First-principles data

a tetragonal strontium tin antimonide Sr2SnSb2(100) slab (space group P4/mbm) (16.4 Å thick) was studied in HSEsol+SOC, where its theoretical energy band gap equals 0.00 eV.
Within r²SCAN, an orthorhombic intermetallic V2FePt3(010) slab (space group Cmmm) (5.7 Å thick) (remark: not the ground state) is found to have a theoretical energy band gap of 0.00 eV.
orthorhombic intermetallic Ir2Co4Pt (space group Imm2) was studied in GGA-PBEsol, where its theoretical energy band gap equals 0.00 eV.
Within r2SCAN+rVV10, a neutral Co-site vacancy in cubic intermetallic RuCoAl (space group F-43m) (24-site supercell) is found to have an electronic DOS in a window of about ±0.4 eV centered on the Fermi energy of 0.650 states/eV per atom, a spin polarization near the Fermi level of -38.91 %, a M_tot per cell of 20.2 μB and a largest single-site spin moment (m_max) of 2.095 μB.
hexagonal intermetallic MgLaSn (space group P63/mmc) was studied in HISS, where its electronic DOS in a window of about ±0.4 eV centered on the Fermi energy equals 0.413 states/eV per atom.
a tetragonal intermetallic HfZr3Au2(110) slab (space group P4mm) (4.6 Å thick) was studied in GGA-PBEsol, where its electron work function equals 4.04 eV.
A Sn dopant on a Ga site (next to 3 As and 1 Sb) in orthorhombic Al2 As3 Ga5 Sb4 (space group Imm2) (1-in-10 replacement) was studied in GGA-PBEsol, where its theoretical highest occupied to lowest unoccupied eigenvalue gap equals 0.000 eV.
Zr6IrSb2 (space group P-62m) was studied in r²SCAN, where its formation enthalpy equals -0.79 eV atom⁻¹.